{"formula": "amorphous InGaZnO4 bearing 6.9 OH groups per square nanometer", "case": "surface Zn atom (bonded to 3 O, and to C of the adsorbate; 0.7 Å below the adsorbate-free surface's top heavy atom) beside intact adsorbed Pt(MeCp)Me3, coverage 0.86 per nm²", "xc": "r2SCAN+rVV10", "remark": "one small patch, and a learned potential made the glass; the surface is metastable, as it has a lower form; partly dissociated, with a bond stretched by over 18%; a bond of the surface opens", "shortest Zn–O bond length [Å]": 1.90, "largest bond length d(Zn–O) [Å]": 2.07, "surface–adsorbate Zn–C bond length [Å]": 2.23}
{"formula": "the reaction Al(C2H5)3* → Al(C2H5)2* + C2H5* on Al-terminated γ-TiAl(110) precovered with 7.3 Br per nm²", "case": "1.37 nm² cell", "xc": "optB88-vdW//rev-vdW-DF2", "remark": "the same calculation in rev-vdW-DF2 missed its lab check on clean surfaces' barriers; the surface itself rearranges; the layer has a lower arrangement that the search missed; the saddle has no imaginary mode on a rigid slab; may include a further rebuilding of the surface; the saddle is mainly another motion than the bond's breaking", "ETS − EIS, with the adsorbed reactant as initial state [eV]": 0.42}
{"formula": "rhombohedral perovskite AlLaO3", "case": "nearest-neighbor H_i–H_i pair, charge 0", "xc": "DFT (r2SCAN)", "average net Bader charge of 2 oxygen atoms at a distance of 2.0 Å from the defect centre [e]": -1.52, "average net Bader charge of 2 oxygen atoms at a distance of 2.1 Å from the defect centre [e]": -1.54, "average net Bader charge of 2 lanthanum atoms at a distance of 2.1 Å from the defect centre [e]": 2.11, "average net Bader charge of 4 aluminum atoms at a distance of 2.7 Å from the defect centre [e]": 2.52, "average net Bader charge of 2 oxygen atoms at a distance of 3.1 Å from the defect centre [e]": -1.55, "average net Bader charge of 2 oxygen atoms at a distance of 3.3 Å from the defect centre [e]": -1.55}
{"formula": "Mo(110)/monoclinic HfO2(010)/Mo(110) with an excess of 5.6 O atoms nm⁻²", "case": "Al on Hf's site (3.3 Å into the monoclinic HfO2(010) from the electrode's outer plane; nearest its centre are Al at 0.0 Å, O at 1.8 Å and O at 1.8 Å) in a stack", "xc": "PBEsol on r2SCAN geometries", "remark": "atoms' shifts narrowly missed their lab check; one small model of the interface; atoms move off their sites", "initial-state contribution to the defect-induced Hf 4f binding-energy shift of an atom 3.0 Å from the defect's center [eV]": -0.09, "initial-state contribution to the defect-induced Hf 4f binding-energy shift of an atom 3.1 Å from the defect's center [eV]": -0.12, "initial-state contribution to the defect-induced Hf 4f binding-energy shift of an atom 3.2 Å from the defect's center [eV]": 0.04, "initial-state contribution to the defect-induced O 1s binding-energy shift of an atom 3.5 Å from the defect's center [eV]": 0.02, "initial-state contribution to the defect-induced Mo 3d binding-energy shift of an atom 3.5 Å from the defect's center [eV]": 0.04, "defect-induced initial-state Hf 4f binding-energy shift for one atom 3.6 Å from the defect center (3rd highest value among 3 site types at that distance) [eV]": 0.00}
{"formula": "α-cristobalite SiO2(101) with 4.9 single silanols per nm²", "case": "band of the symmetric N-C stretch of CH3 bonded to N (mixed with the rock of CH3 bonded to N; 3 modes per cell) at the reacting site after the step B-O-H* + Hf(NMe2)4 → B-O-Hf(NMe2)3* + HNMe2 (earlier: BCl3 binds at O-H and loses Cl as HCl, then H2O replaces the grafted group's Cl with OH, releasing HCl (twice)), 1.6 nm² cell", "xc": "rev-vdW-DF2", "remark": "such values missed their lab check in r2SCAN+rVV10; the product may have lower forms", "intensity-weighted average harmonic wavenumber [cm^-1]": 943}
{"formula": "titanium silicate model compound SiF3-OTi(OH)3 undergoing Si–O cleavage by OH⁻ in aqueous medium", "case": "3 further explicit waters, etchant at 1 mol/L, associative path", "xc": "r2SCAN-D4/SMD//B3LYP-D4", "remark": "this method missed its lab check; the metal has fewer neighbors than in many solids, so may react far more easily than its film; the metal may hold too few waters; forms with a further bridge, which can be much lower, were left out", "ΔG‡ at 25 °C (maximum rise in G from the reactants or any prior minimum) [kJ/mol]": 60.8, "log10 of the reaction rate per bond in 1/s from the Eyring equation at 25 °C with 1 M etchant": 2.1}
{"formula": "ScAl3", "sg": "Pm-3m", "case": "L12 structure, in shear on (110) along [1-10], other stresses relaxed", "xc": "DFT (r2SCAN)", "volumetric strain at a shear strain of 19.2% [%]": 2.2, "volumetric strain at a shear strain of 21% [%]": 2.5}
{"formula": "porous organosilicate glass (SiCOH) with a CH3:Si ratio of 2:3 (Si27C18O45H54 model)", "case": "reaction Si-O + CH3OH → Si-OCH3 + H-O of one molecule with one Si-O bond, at one 1.64 Å bond picked for a low transition state, with the attacked Si bonded to 3 O and 1 C, and the leaving O to 2 Si at an angle of 128° to the bond", "xc": "PBE0-D3(BJ) on r2SCAN+rVV10 geometries", "remark": "the glass is a bond-switching model", "calculated Γ-point band gap of the cell before the molecule is introduced [eV]": 7.82, "calculated Γ-point band gap of the supercell in the pre-reaction complex [eV]": 6.89, "calculated HOMO–LUMO gap of the transition-state cell at Γ [eV]": 7.57, "calculated HOMO–LUMO gap of the product cell at Γ [eV]": 7.78}
{"formula": "SiO2 on relaxed Si0.75Ge0.25(001)", "case": "O atom (bonded to 2 Si at 1.60 to 1.63 Å with an angle of 133°; 3.3 Å from the defect's centre; 1.3 Å into the amorphous SiO2 from the interface) at a Ge dangling bond (backed by three Si) (charge 0; spin moment 1 μB; 0.6 Å into the Si0.75Ge0.25 from the interface) in a stack", "xc": "hybrid DFT (HSE06)", "remark": "one small model of the interface; the alloy is an ordered stand-in", "q_O (IAO, ground state) [e]": -0.91}
{"formula": "additional F atom in a-Hf41Si11N48", "case": "in one cell, at the highest saddle of the easiest endless path, with nearby atoms Hf 2.04, Hf 2.20, Hf 2.27, N 2.31 Å away, without zero-point energy", "xc": "DFT (r2SCAN)", "remark": "not checked against measurements; for H in metallic glasses such barriers are mostly above the measured ones; a learned potential made the glass", "energy barrier to permeation per permeating atom measured from gas-phase F2 [eV]": -2.68, "activation energy for diffusion [eV]": 2.30}
{"formula": "transition structure for gas-phase ligand exchange, Ta(CH3)3Cl2 + SiH3N(CH3)2 → Ta(N(CH3)2)(CH3)2Cl2 + SiH3CH3", "case": "singlet path", "xc": "ωB97X-D3(BJ)", "imag. freq. (abs. value) [cm^-1]": 242, "Ta···Si separation in the additional bonding contact between the reactants [Å]": 2.71, "MBO(Ta–Si) for the additional bond between reactants 1 and 2": 0.32, "Ta···H separation in the additional bonding contact between the reactants [Å]": 2.13, "MBO(Ta–H) for the additional bond between reactants 1 and 2": 0.24, "Hirshfeld fragment charge (first reactant) [e]": -0.13}
{"formula": "alpha-SnO", "sg": "P4/nmm", "case": "interstitial H, charge +1, C1 but nearly Cs symmetry, local vibrational mode: the highest of 3, mainly a stretch of O-H", "xc": "RPBE at r2SCAN's lattice", "remark": "the structure may be metastable in r2SCAN", "harmonic vibrational frequency [cm^-1]": 3244}
{"formula": "the reaction MoOCl4* → MoOCl3* + Cl* on Mo(321) precovered with 7.2 CO per nm²", "case": "1.11 nm² cell", "xc": "optB88-vdW//rev-vdW-DF2", "remark": "the same calculation in rev-vdW-DF2 missed its lab check on clean surfaces' barriers; the layer rearranges into a higher form than its reference, and a lower one may exist; any barrier to entering the layer is left out", "transition-state energy relative to the gas-phase reactant [eV]": -4.26}
{"formula": "the reaction Si3H8* → SiH3SiHSiH3* + H* on Si-terminated Mo3Si(110) precovered with 3.7 PF3 per nm²", "case": "1.35 nm² cell", "xc": "optB88-vdW//rev-vdW-DF2", "remark": "the same calculation in rev-vdW-DF2 missed its lab check on clean surfaces' barriers; the barrier may be too high, as the path starts above the reactants' lowest state; the layer rearranges into a higher form than its reference, and a lower one may exist", "transition-state energy relative to the gas-phase reactant [eV]": -0.38, "TS energy shift, covered minus clean surface, gas-referenced [eV]": 1.08}
{"formula": "otherwise Cl-terminated Si(001)-(2×1)", "case": "reaction B(CH3)3(g) → B(CH3)2* + CH3* (dissociative adsorption) at the two atoms of one dimer (bare Si and bare Si), 2.36 nm² cell", "xc": "r2SCAN+rVV10", "saddle-point distance R(B···Si) of the bond formed in the reaction [Å]": 3.01, "saddle-point distance R(C···Si) of the bond formed in the reaction [Å]": 2.48, "TS bond length of the scissile B-C bond [Å]": 1.62}
{"formula": "amorphous In-Ga-Zn oxide (In:Ga:Zn = 1:2:1)", "case": "O atom (bonded to 1 In and 3 Ga; 3.26 Å from the defect) at an O vacancy holding two H (charge +2; as one H on metal and a hydroxyl; the missing O was bonded to 2 Ga and 1 Zn; nearest metals Ga at 1.7 Å, Zn at 2.1 Å, Ga at 2.9 Å, Ga at 3.1 Å and Zn at 3.3 Å)", "xc": "LAK on r2SCAN geometries", "remark": "such values missed their lab check; a learned potential made the glass; includes a lasting rearrangement of the glass", "¹⁷O quadrupole coupling constant (C_Q) [MHz]": 3.33}
{"formula": "second transition state in the aqueous cleavage of the Si-O bond of Si(CF3)(OH)2-OSiH3 (a cluster model of a low-k film or a silane's monolayer) by H3PO4", "case": "3 further explicit waters, etchant at 1 mol/L, associative path; at this point: H transfer", "xc": "B3LYP-D4/C-PCM", "Si(central)–O(leaving) bond length [Å]": 1.836, "unsigned wavenumber of the imaginary mode [cm^-1]": 586}
{"formula": "zinc-blende GaAs", "case": "nearest-neighbor Vac_As–Zn_Ga pair, charge -1, spin 1/2, about Cs symmetry, nucleus: As with 4 Ga at 2.44 to 2.52 Å, 5.96 Å from the atom with the most spin, mean of 2 alike", "xc": "hybrid DFT (HSE06)", "remark": "this charge is never the stable one; the isotropic part lacks core polarization; in a test radical the isotropic part was over 25% off the all-electron value", "smallest-magnitude principal value of the ⁷⁵As hyperfine tensor [MHz]": 108, "⁷⁵As hyperfine principal component A2 (ordered by magnitude) [MHz]": 110, "⁷⁵As hyperfine principal component Azz (largest in magnitude) [MHz]": 132}
{"formula": "amorphous In-Ga-Zn oxide (In:Ga:Zn = 2:1:2)", "case": "In atom (with a share of the trapped electrons; neighbours O at 2.03, 2.16 and 2.19 Å; nearest metal Zn at 2.69 Å; 1.64 Å from the defect) at an O vacancy with one H 3.5 Å away (charge -1; as H on metal; the missing O was bonded to 2 In and 1 Zn; the metals nearest to the vacant site are In at 1.6 Å, Zn at 1.7 Å, Zn at 1.8 Å, In at 3.6 Å and Zn at 4.0 Å)", "xc": "DFT (r2SCAN)", "remark": "not checked against measurements; a learned potential made the glass; metals trap two of the electrons, and in HSE06 such forms are almost never as stable as charge +1; without the cell's charged background, about 0.2 eV higher per unit of positive charge; with the core hole its sign may differ", "initial-state chemical shift of the In 1s binding energy from its mean in the defect-free film [eV]": 0.53, "change in the atom's initial-state In 1s binding energy on introducing the defect [eV]": 0.44}
{"formula": "TiSi", "sg": "Pnma", "case": "vacancy-assisted Zr migration, on Ti's site, paired with a vacancy of Ti, axes b < c < a", "xc": "PBEsol on r2SCAN geometries", "remark": "not checked against measurements; activation energies built on it missed their lab check", "Em along [010] [eV]": 3.53, "upper bound on the 3D migration barrier [eV]": 4.00, "E_saddle,max (solute hops) − E_min (solute–vacancy pair) [eV]": 3.21}
{"formula": "cyclo[C(CH3)N(CH3)SiHN(CH3)] adsorbed on Ni/Si-terminated NiSi(010) (axes b < a < c)", "xc": "rev-vdW-DF2", "shortest interfacial C–Ni bond, adsorbate C to surface Ni [Å]": 2.11, "shortest interfacial C–Si bond, adsorbate C to surface Si [Å]": 2.38, "shortest interfacial N–Si bond, adsorbate N to surface Si [Å]": 1.86, "shortest interfacial Si–Ni bond, adsorbate Si to surface Ni [Å]": 2.26, "nearest-neighbour distance from adsorbate Si to surface Si [Å]": 2.80, "d_C–C of the adsorbed species [Å]": 1.51}
{"formula": "model structure 3 for the SiO2-on-Si(001) system", "case": "O atom (bonded to 2 Si at 1.64 Å with an angle of 129°; 2.5 Å from the defect's centre; 1.8 Å into the Si from the interface) at a regular Si-Si bond with added NH (charge 0; 1.2 Å into the Si from the interface) in a stack", "xc": "PBEsol ΔSCF on HSE06 geometries", "remark": "atoms' shifts narrowly missed their lab check; one small model of the interface; includes this model's interface dipole", "O 1s XPS peak shift toward higher binding energy from the average position inside the amorphous SiO2 before the defect is introduced [eV]": -1.43, "O 1s core-level shift in the initial-state approximation, relative to the average for atoms inside the amorphous SiO2 in the absence of the defect [eV]": -0.10, "final-state relaxation component of the oxygen 1s photoemission shift from the average line inside the amorphous SiO2 before the defect is introduced [eV]": -1.33}
{"formula": "an As dangling bond (backed by one Al, one Ga and one In) near the interface of Al2O3 on As-terminated In0.5Ga0.5As(001)", "case": "1.0 Å into the In0.5Ga0.5As from interface 2, the lower As-terminated (001) face of In0.5Ga0.5As against Al2O3, total charge 0, reaction: As-H → bare As + H on a nearby anion", "xc": "HISS", "remark": "one path at one site in one model; may include a change elsewhere in the stack; not checked against measurements", "reaction energy [eV]": 0.35}
{"formula": "amorphous Ga-Zn oxide (Ga:Zn = 2:1)", "case": "Ga atom (bonded to 5 O; to 4 O without the defect; 3.81 Å from the defect) at an O vacancy (charge 0; the missing O was bonded to 3 Ga; nearest metals Ga at 1.4 Å, Ga at 1.9 Å, Ga at 2.7 Å, Zn at 3.2 Å and Ga at 3.5 Å)", "xc": "LAK on r2SCAN geometries", "remark": "such values missed their lab check; a learned potential made the glass", "C_Q(⁷¹Ga) [MHz]": 8.5}
{"formula": "RuAl(110) with 4.0 Cl per nm² on its terrace", "case": "etch step *RuCl3 + *Cl → RuCl4(g) (the Ru is an adatom, and takes Cl from the terrace), 1.00 nm² cell", "xc": "rev-vdW-DF2//r2SCAN+rVV10", "remark": "not checked against measurements; a structure isn't fully relaxed; its electronic state is in doubt; r2SCAN+rVV10's magnetism here may be an artefact; the open-shell product is less sure", "highest overall barrier between any state and a later state, with the desorption step counted [eV]": 5.97}
{"formula": "bare Ta(110) substrate", "case": "ordered monolayer of the carboxylic acid C8H8O2 (R-COOH → RCOO* + ½ H2, R = benzyl), 4.35 molecules per nm², 2 per cell", "xc": "optB88-vdW on rev-vdW-DF2 geometries", "remark": "not checked against measurements; noisy by about 0.05 eV", "bare-substrate work function [eV]": 4.99}
{"formula": "RuO2", "sg": "P42/mnm", "case": "rutile-type structure, in tension along [001], other stresses relaxed", "xc": "DFT (PBEsol)", "true stress at 1% tensile strain [GPa]": 4.33, "true stress at 2.5% tensile strain [GPa]": 10.9, "true stress at 5% tensile strain [GPa]": 21.9, "true stress at 7.5% tensile strain [GPa]": 32.1, "true stress at 10% tensile strain [GPa]": 41.0, "true stress at 12.5% tensile strain [GPa]": 48.3}
{"formula": "gaseous ZnMe", "case": "name: methylzinc", "xc": "binary-encounter-Bethe (BEB) theory on G0W0 levels//ωB97X-D3(BJ)", "remark": "not checked against measurements", "electron-impact TICS at 8 eV [Å²]": 0.120, "electron-impact TICS at 10 eV [Å²]": 0.460, "electron-impact TICS at 12 eV [Å²]": 0.908, "electron-impact TICS at 15 eV [Å²]": 1.71, "electron-impact TICS at 20 eV [Å²]": 3.15, "electron-impact TICS at 30 eV [Å²]": 5.12}
{"formula": "an O vacancy with added 2 F near the interface of orthorhombic Hf0.5Zr0.5O2(100) on amorphous Al2O3", "case": "0.0 Å into the amorphous Al2O3 from interface 1", "xc": "hybrid DFT (HSE06)", "remark": "one site in one model", "net spin moment, q = +1 [Bohr magnetons]": 1, "maximum on-site spin moment from Hirshfeld partitioning, on O, charge state +1 [Bohr magnetons]": 0.48}
{"formula": "hydroxylated monoclinic ZrO2(-111), with 4.5 bridging OH per nm²", "case": "surface Zr atom (bonded to 6 O, and to N of the adsorbate; 1.5 Å below the adsorbate-free surface's top heavy atom) beside the adsorbed product of the step O-Zr(NMe2)3* → O-Zr(NMe2)(NMeCH2)* + HNMe2 (earlier: Zr(NMe2)4 binds at O-H and loses NMe2 as HNMe2), coverage 0.75 per nm²", "xc": "r2SCAN+rVV10", "remark": "the product may have lower forms", "shortest Zr–O bond length [Å]": 2.05, "largest bond length d(Zr–O) [Å]": 2.33, "surface–adsorbate Zr–N bond length [Å]": 2.58}
{"formula": "reaction Al(hfac)Cl* → Al(hfac)* + Cl* on Al/Cu-terminated θ-CuAl2(101)", "case": "hfac: hexafluoroacetylacetonate", "xc": "rev-vdW-DF2", "remark": "this method missed its lab check", "ETS − EIS, with the adsorbed reactant as initial state [eV]": 0.57}
{"formula": "4H-SiC", "sg": "P6_3mc", "case": "nearest-neighbor O_i–Be_Si pair, 4H polytype, charge -2, on the Si site with 4 C at 1.89 to 1.90 Å", "xc": "DFT (r2SCAN)", "remark": "such values missed their lab check", "initial-state C 1s core-level binding energy shift relative to the pristine crystal for an atom 1.9 Å from the defect center [eV]": -2.15, "initial-state C 1s core-level binding energy shift relative to the pristine crystal for an atom 2.0 Å from the defect center [eV]": -0.47, "initial-state C 1s core-level shift (CLS) in binding energy vs. pristine bulk, mean over 2 atoms 2.2 Å from the defect centre [eV]": -1.73, "initial-state Si 2p core-level binding energy shift relative to the pristine crystal for an atom 2.6 Å from the defect center [eV]": -0.63, "initial-state Si 2p core-level shift (CLS) in binding energy vs. pristine bulk, mean over 2 atoms 2.8 Å from the defect centre [eV]": -0.99, "initial-state Si 2p core-level shift (CLS) in binding energy vs. pristine bulk, mean over 2 atoms 3.0 Å from the defect centre [eV]": -0.99}